Formula  System  Method  Remark  Result
Al–Sb bond cleavage in AlCl₂(H₂O)-SbH₂ (a cluster model of AlSb) by OH⁻ in aqueous solution  hydrolysis reaction, 3 additional explicit waters, etchant concentration 1 mol/L  ωB97M-V/C-PCM//B3LYP-D4  this method missed its lab check; the change with temperature is unreliable; the metal has fewer neighbors than in many solids, so may react far more easily than its film; the metal may hold too few waters; ωB97M-V's barriers on metals are below measured ones  log10 of the reaction rate per bond in 1/s from the Eyring equation at 80 °C with 1 M etchant 11.5
aqueous cleavage of the Ge-O bond of Ge(GeH3)2(OH)-OGeH3 (a cluster model of germanium's native oxide) by water  direct pathway with no adduct intermediate, in pure water, 3 extra water molecules treated explicitly  LC-ωPBE-D3(BJ)/SMD//B3LYP-D4  this method missed its lab check; the change with temperature is unreliable  base-10 logarithm of the per-bond Eyring rate (s⁻¹) in neat water at 80 °C -2.6; base-10 logarithm of the per-bond Eyring rate (s⁻¹) in neat water at 160 °C -1.5
Mo–O bond cleavage in MoO₂(OH)-OMoO₂OH (a cluster model of MoO₃) by HF₂⁻ in aqueous solution  6 extra explicit H2O, [etchant] = 1 M, incoming ligand coordinates to the metal first  LC-ωPBE-D3(BJ)/SMD//B3LYP-D4  this method missed its lab check; the change with temperature is unreliable; the metal has fewer neighbors than in many solids, so may react far more easily than its film; the metal may hold too few waters; ωB97M-V's barriers on metals are below measured ones; forms with a further bridge, which can be much lower, were left out  log10 of the reaction rate per bond in 1/s from the Eyring equation at 80 °C with 1 M etchant 8.6
B–O scission by aqueous F⁻ in borosilicate glass modeled as the BF₂–OSi(OH)₃ cluster  3 additional explicit water molecules, 1 M etchant, associative mechanism  DLPNO-CCSD(T)/CBS//B3LYP-D4 plus ωB97M-V/SMD solvation  this method missed its lab check; the change with temperature is unreliable; the vibrations don't confirm a saddle  log10 of the reaction rate per bond in 1/s from the Eyring equation at 80 °C with 1 M etchant -1.7
H₃O⁺-assisted cleavage of the Ge–Si bond by HF in water for the Ge(SiH₃)₃-SiH₃ cluster model of SiGe  with 3 extra waters treated explicitly, 1 mol L⁻¹ preassembled etchant, direct pathway involving no adduct  r2SCAN-D4/SMD//B3LYP-D4  this method missed its lab check; the change with temperature is unreliable; a lower path may exist; ωB97M-V's barriers for Ge and SiGe are far above those from measured etch rates  log10 of the per-bond transition state theory rate in s⁻¹ at 80 °C with 1 M preformed etchant complex -17.2
aqueous H₂O₂ with HF oxidizing the Si-Si bond of the Si native-oxide model cluster SiH(OSiH₃)(SiH₃)-SiH₃  3 extra explicit H2O, preassociated etchant at 1 mol/L, multistep oxidation  LC-ωPBE-D3(BJ)/SMD//B3LYP-D4  this method missed its lab check; the change with temperature is unreliable  log10 of the per-bond transition state theory rate in s⁻¹ at 80 °C with 1 M preformed etchant complex -7.3
Si–Si cleavage step in silicon wet etching by aqueous HF₂⁻ with NH₄⁺ (cluster model Si(SiH₃)₂F-SiH₃)  associative reaction path, 1 M etchant as a preformed complex, 3 added explicit waters  r2SCAN-D4/SMD//B3LYP-D4  this method missed its lab check; the change with temperature is unreliable  log10 of the per-bond transition state theory rate in s⁻¹ at 80 °C with 1 M preformed etchant complex -0.9
the aqueous cleavage of the Si-B bond of SiF3-BH3⁻ (a cluster model of boron-doped silicon) by water  3 further explicit waters, in pure water, associative path  r2SCAN-D4/SMD//B3LYP-D4  this method missed its lab check; the change with temperature is unreliable  base-10 logarithm of the per-bond Eyring rate (s⁻¹) in neat water at 80 °C -6.7; base-10 logarithm of the per-bond Eyring rate (s⁻¹) in neat water at 160 °C -4.7
H₃PO₄-facilitated water attack on cluster-modeled SiGe (SiH₃-GeH₃) with Si-Ge bond rupture in an aqueous medium  3 extra explicit H2O, [etchant] = 1 M, direct route, no adduct  LC-ωPBE-D3(BJ)/SMD//B3LYP-D4  this method missed its lab check; the change with temperature is unreliable; ωB97M-V's barriers for Ge and SiGe are far above those from measured etch rates  log10 of the reaction rate per bond in 1/s from the Eyring equation at 80 °C with 1 M etchant -8.3; log10 of the reaction rate per bond in 1/s from the Eyring equation at 160 °C with 1 M etchant -6.1
the aqueous cleavage of the Si-O bond of Si(OSi(OH)3)2F-OSi(OH)3 (a cluster model of SiO2) by OH⁻  3 further explicit waters, etchant at 1 mol/L, associative path  LC-ωPBE-D3(BJ)/SMD//B3LYP-D4  this method missed its lab check; rough, as its top isn't a saddle  log10 of the reaction rate per bond in 1/s from the Eyring equation at 25 °C with 1 M etchant 2.8
reaction of the F⁻ anion with SiF₃–N(CH₃)₂ (model compound for SiCN) that cleaves the Si–N linkage in water  3 additional explicit water molecules, 1 M etchant, associative mechanism  DLPNO-CCSD(T)/CBS//B3LYP-D4 plus ωB97M-V/SMD solvation  this method missed its lab check; the change with temperature is unreliable; rough, as its top isn't a saddle; ωB97M-V's Si-N barriers are far below those from measured etch rates  log10 of the reaction rate per bond in 1/s from the Eyring equation at 80 °C with 1 M etchant 5.2
reaction of the F⁻ anion with Hf(OH)₃–OHf(OH)₃ (model compound for HfO₂) that cleaves the Hf–O linkage in water  6 extra explicit H2O, [etchant] = 1 M, incoming ligand coordinates to the metal first  PBE0-D3(BJ)/SMD//B3LYP-D4  this method missed its lab check; the change with temperature is unreliable; the metal has fewer neighbors than in many solids, so may react far more easily than its film; the metal may hold too few waters; ωB97M-V's barriers on metals are below measured ones; forms with a further bridge, which can be much lower, were left out  log10 of the reaction rate per bond in 1/s from the Eyring equation at 80 °C with 1 M etchant 5.2